DD-PBE0 on HSE06 geometries predicts that an Ag atom occupying a Ti lattice site (AgTi) in rutile (titania) (charge 0, spin 1/2, about D2h symmetry, nucleus: Ti with 6 O at 1.90 to 2.01 Å, 3.6 Å from the atom with the most spin, mean of 4 alike) (remark: hardly checked against measurements for such a metal; this charge is never the stable one) has a ⁴⁷Ti Fermi contact term a_iso of -0.07 MHz and an axial component of the ⁴⁷Ti hyperfine tensor, (A∥ − a_iso)/2 of -0.67 MHz.